Task: estimate the PBEsol result for the band of the O-H stretch of hydrogen-bonded OH bonded to Ga and In (one mode per cell) at the reacting site after the step O-H* + TiCl4 → O-TiCl3* + HCl on amorphous InGaZnO₄ with a surface OH density of 6.9 nm⁻² (lateral cell size 1.2 nm²) (remark: such values missed their lab check in r2SCAN+rVV10; one small patch, and a learned potential made the glass; the product may have lower forms).
Answer: harmonic wavenumber 3430 cm-1

Task: estimate the rev-vdW-DF2 result for the band of the antisymmetric Ga-N stretch of NH bonded to three Ga (mixed with the Ga-O stretch of OH bonded to Ga; 11 modes per cell) on GaN(101̄0) with 1 ML OH atop surface Ga and 1 ML H atop surface N (one per site) (lateral cell size 1.0 nm²) (remark: less sure, as it couples to atoms that were held).
Answer: harmonic wavenumber (intensity-weighted mean) 576 cm-1

Q: What does HSE06 at r2SCAN's lattice give for the Ga–Li complex (Ga_{As}–Liᵢ) in gallium arsenide (GaAs) (charge -1, C3v symmetry, local vibrational mode: the 2nd highest of 3, 2-fold degenerate)?
A: The harmonic wavenumber (64-site cell, one k-point) is 337 cm-1.

Q: What does rev-vdW-DF2 give for the band of the bend of NH bonded to three Ta (the 3rd highest in wavenumber of 3 such; 11 modes per cell) on θ-TaN(0001), with a full layer of NH in the places of the next N (lateral cell size 0.9 nm²) (remark: such values missed their lab check in r2SCAN+rVV10; an idealized termination)?
A: The harmonic wavenumber (intensity-weighted mean) is 618 cm-1.

Task: estimate the PBEsol at r2SCAN's lattice result for the Be–Li complex (Be_{Ga}–Liᵢ) in monoclinic gallium(III) oxide (charge 0, at a 4-fold site of Ga, Cs symmetry, local vibrational mode: the 2nd highest of 2, shared by the defect's Li and Be) (remark: its lab check passed, but had no case like this).
Answer: harmonic wavenumber 891 cm-1

Q: What does RPBE give for the Ta–H complex (Ta_{W}–Hᵢ) in 2H-tungsten diselenide (2H polytype, at the measured lattice, charge 0, C2v symmetry, local vibrational mode: the 2nd highest of 3)?
A: The harmonic wavenumber is 1354 cm-1.

Task: estimate the rev-vdW-DF2 result for the band of the symmetric C-H stretch of CH3 bonded to N (the lower in wavenumber of 2 such; one mode per cell) at the reacting site after the step N-H* + Hf(NMe2)4 → N-Hf(NMe2)3* + HNMe2 on β-Si₃N₄(101̄0) covered with NH₂ (4.5 nm⁻²) and NH (4.5 nm⁻²) (lateral cell size 1.3 nm²) (remark: such values missed their lab check in r2SCAN+rVV10; the product may have lower forms).
Answer: harmonic wavenumber 2784 cm-1

Q: What does PBEsol give for the band of the C-H stretch of CH2 bonded to C and N (the 3rd highest in wavenumber of 4 such; one mode per cell) at the reacting site after the step Si-H* + Hf(NEt2)4 → Si-Hf(NEt2)3* + HNEt2 on H/Si(100)-(2×1) at 1 ML coverage (one H on each dimerized Si) (lateral cell size 1.2 nm²) (remark: the product may have lower forms)?
A: The harmonic wavenumber is 2725 cm-1.

Task: estimate the r2SCAN+rVV10 result for the band of the rock of CH3 bonded to N (the 2nd highest in wavenumber of 3 such; one mode per cell) at the reacting site after the step SiMe3(NMe2) → SiMe3* + NMe2* on pristine Rh(111) (lateral cell size 1.0 nm²) (remark: such values missed their lab check in r2SCAN+rVV10; the product may have lower forms).
Answer: harmonic wavenumber 1111 cm-1 and harmonic wavenumber with D in place of H 908 cm-1

Q: What does PBEsol give for the band of the bend of OH bonded to Si (mixed with the Si-O stretch of OH bonded to Si; motion of the slab's own bonds; one mode per cell) at the reacting site before the step O-H* + InMe3 → O-InMe2* + CH4 on α-cristobalite SiO₂(101) with a single-silanol density of 4.9 nm⁻² (lateral cell size 1.6 nm²) (remark: such values missed their lab check in r2SCAN+rVV10)?
A: The harmonic wavenumber is 991 cm-1.

Task: estimate the r2SCAN result for the B–Na complex (B_{Mg}–Na_{Mg}) in magnesium oxide (MgO) (charge -1, Cs symmetry, local vibrational mode: the highest of 3) (remark: its lab check passed, but had no case like this).
Answer: harmonic wavenumber 793 cm-1 and harmonic wavenumber (¹⁰B in place of ¹¹B at the defect's B) 818 cm-1

Q: What does r2SCAN+rVV10 give for the band of the skeletal bend at Ru bonded to C and 9 Ru (mixed with the skeletal bend at CH2 bonded to C and three Ru; antisymmetric Ru-C stretch of CH2 bonded to C and three Ru; 2 modes per cell) at the reacting site after the step ZnEt* → Zn* + Et* (earlier: ZnEt2 dissociates at its bond to Et) on pristine Ru(0001) (lateral cell size 1.0 nm²) (remark: such values missed their lab check in r2SCAN+rVV10; the product may have lower forms)?
A: The harmonic wavenumber (intensity-weighted mean) is 322 cm-1 and the harmonic wavenumber with D in place of H is 275 cm-1.

Q: What does r2SCAN+rVV10 give for the band of the symmetric C-H stretch of CH3 bonded to O (one mode per cell) at the reacting site before the step OMe* + H* → MeOH (earlier: MeOH dissociates at a bond to H) on pristine Mo(110) (lateral cell size 1.1 nm²) (remark: such values missed their lab check in r2SCAN+rVV10)?
A: The harmonic wavenumber is 2999 cm-1, the anharmonic wavenumber (Morse estimate) is 2868 cm-1 and the harmonic wavenumber with D in place of H is 2144 cm-1.

Q: What does PBEsol give for the band of the antisymmetric Ru-C stretch of CH bonded to two C and Ru (mixed with the skeletal bend at CH bonded to two C and Ru; the higher in wavenumber of 2 such; 3 modes per cell) at the reacting site after the step Ru(EtCp)2 → C14H17Ru* + H* (Ru(EtCp)2 dissociates at a C-H bond of an ethyl's CH3) on pristine Ir(111) (lateral cell size 1.0 nm²) (remark: such values missed their lab check in r2SCAN+rVV10; the product may have lower forms)?
A: The harmonic wavenumber (intensity-weighted mean) is 447 cm-1.

Task: estimate the r2SCAN result for Hf on Al's site next to N on O's site in rhombohedral LaAlO3 (R-3c) (charge 0, C1 symmetry, local vibrational mode: the only one found about its light atoms, an asymmetric Al-N-Hf stretch) (remark: its lab check passed, but had no case like this; the structure changed as it relaxed).
Answer: harmonic wavenumber 970 cm-1 and harmonic wavenumber (¹⁵N in place of ¹⁴N at the defect's N) 946 cm-1

Q: What does HSE06 at r2SCAN's lattice give for the Si–Zr complex (Si_{Hf}–Zr_{Hf}) in ferroelectric orthorhombic hafnia (charge -1, C1 symmetry, local vibrational mode: the only one, mainly a stretch of O-Si) (remark: its lab check passed, but had no case like this; may lie within the host's longitudinal optical band)?
A: The harmonic wavenumber is 840 cm-1.